DFT results

## HfTi3S7O (space group Amm2)
PBE results
D<sub>calc</sub>: 3.973 g/cm^3
average nearest-neighbour interatomic distance: 2.264 angstrom
a-axis length: 6.869 angstrom
b-axis length: 8.332 angstrom
c lattice constant: 8.216 angstrom
average nearest-neighbor distance around O (CN = 3): 2.006 angstrom

## Mg<sub>2</sub>Na<sub>4</sub>SeS<sub>3</sub> (space group Fmm2, #42)
PBEsol results
D<sub>calc</sub>: 2.073 g/cm^3
average nearest-neighbour interatomic distance: 2.638 angstrom
a-axis length: 8.845 angstrom
b-axis length: 8.870 angstrom
c lattice constant: 12.90 angstrom
average nearest-neighbor distance around Se (CN = 6): 2.770 angstrom

## Fe4HfMnO8 (space group F-43m)
PBE results
remark: not the ground state
D<sub>calc</sub>: 5.939 g/cm^3
average nearest-neighbour interatomic distance: 2.014 angstrom
a-axis length: 8.680 angstrom
average nearest-neighbor distance around Hf (CN = 4): 1.991 angstrom

## B1 MgO
PBE results
D<sub>calc</sub>: 3.495 g/cm^3
average nearest-neighbour interatomic distance: 2.123 angstrom
average nearest-neighbor distance around Mg (CN = 6): 2.123 angstrom
measured: density 3.5 g/cm³ (theoretical density)